Calculated properties

crystal, space group, case, method, remark, result
a-SiO2 slab with 4.1 surface OH per nm², -, "reaction O-[C3H9Si]* + RuCpEt(CO)2 → O-Ru(C5H5)(CO)2* + [C3H9Si]Et (RuCpEt(CO)2 = dicarbonyl(cyclopentadienyl)(ethyl)ruthenium) at a full inhibitor layer of (dimethylamino)trimethylsilane (bound by SiMe3(NMe2) + H* → SiC3H9* + C2H7N; 2.8 per nm²), 1.45 nm² periodic slab, gas held at 10 Pa", transition-state theory on rev-vdW-DF2//r2SCAN+rVV10, "not checked against measurements; from a constrained structure, not a true saddle; one patch of a glass that a learned potential made; the slab has a lower form; with estimated vibrations", log10 of the rate constant of the reaction from the adsorbed state in s⁻¹ (250 °C) -25.1
a-Ga-Zn-O (cation ratio Ga:Zn = 1:2), -, "Zn atom (neighbours O at 1.87, 1.93, 2.04 and 2.14 Å; nearest metal Ga at 2.83 Å; 2.54 Å from the defect) at an O vacancy (charge +2; the missing O was bonded to 1 Ga and 2 Zn; nearest metals Zn at 2.1 Å, Ga at 2.5 Å, Zn at 2.5 Å, Ga at 2.6 Å and Ga at 3.7 Å)", LAK on r2SCAN geometries, such values missed their lab check; a learned potential made the glass, quadrupole coupling C_Q of ⁶⁷Zn 28.5 MHz; field-gradient asymmetry η 0.81
"freestanding HfO2 membrane with (111) faces and 4 cation layers, derived from the polar oIII polymorph (Pca2_1)", -, "P along [001], double-sided H2O adsorption (4 per face) with 1 H⁺ removed at P+ and re-adsorbed at P−, all per 45 Å² cell", one-shot HSE06 on r2SCAN+rVV10 orbitals and geometries, not checked against measurements, "surface energy (mean of both faces, relative to the crystal and free H2O at 0 K) -0.20 J/m²; energy relative to the bulk monoclinic (P21/c) phase and free H2O at 0 K 3.1 meV per cation; energy of the crystal that it was cut from relative to the bulk monoclinic (P21/c) phase 71.9 meV per cation; energy change from the bare film (per cell, taking up H2O, negative if favorable) -8.528 eV"
"Nb-substituted β-Ga2O3 (C2/m, Nb on Ga sites, Nb/(Nb+Ga) = 4.17 at.%, 1.6×10²¹ cm⁻³)", -, "ordered neutral dopants, site CN = 6 (O neighbors), undoped-host lattice (r2SCAN), site sym. m, w/o SOC", LAK on r2SCAN geometries, not checked against measurements, theoretical band gap of the undoped host 3.243 eV
monoclinic ZrO2, No. 14, "complex of a F-on-O substitution and a vacant O site (F_O–Va_O), charge 0, spin 1/2, on the O site with 4 Zr at a mean 2.21 Å and the O site with 3 Zr at a mean 2.09 Å, about C1 symmetry, nucleus: Zr with 5 O at 2.11 to 2.23 Å and 1 F at 2.23 Å, with the most spin", DD-PBE0 on HSE06 geometries, "hardly checked against measurements for such a metal; much of the isotropic part may be the PAW potential's error; the isotropic part is numerically unsure by about 3 MHz; the orbital term is left out, and may be large; the isotropic part lacks core polarization", isotropic ⁹¹Zr hyperfine coupling a 51.7 MHz
CaF2, Fm-3m, interstitial C, HSE06, a lower state may be missing; the host's gap may be too narrow; this method missed its lab check, transition level above valence band (+2/+1) 3.78 eV; transition level below conduction band (+2/+1) 5.66 eV; transition level above valence band (+1/0) 4.81 eV; transition level below conduction band (+1/0) 4.63 eV; transition level above valence band (0/-1) 6.80 eV; transition level below conduction band (0/-1) 2.64 eV
SiFI2* → SiFI* + I* on Ni/Si-terminated NiSi(111), -, -, rev-vdW-DF2, this method missed its lab check, activation barrier from the adsorbed reactant 0.09 eV
amorphous Al2O3 surface with OH at an areal density of 7.2 nm⁻², -, "surface Al atom (bonded to 5 O, and to O of the adsorbate; 1.9 Å below the adsorbate-free surface's top heavy atom) beside intact adsorbed SiMe3(OMe), 0.90 nm⁻² coverage", HSE06 ΔSCF on r2SCAN+rVV10 geometries, "its lab check passed, but had no case like this; one small patch, and a learned potential made the glass; the surface is metastable, as it has a lower form", core-level Al 2p3/2 binding-energy shift (relative to the substrate's own line) 0.75 eV